Formula; Case; Method; Remark; ¹⁷O NMR quadrupolar coupling parameter C_Q [MHz]
non-crystalline InGaZnO₄; "O atom (bonded to 2 Ga and 1 Zn; 3.03 Å from the defect) at an O vacancy (charge 0; the missing O was bonded to 1 Ga and 2 Zn; nearest metals Zn at 1.6 Å, Ga at 1.7 Å, Zn at 1.8 Å, Zn at 2.7 Å and Zn at 3.3 Å)"; LAK on r2SCAN geometries; "such values missed their lab check; a learned potential made the glass"; 4.46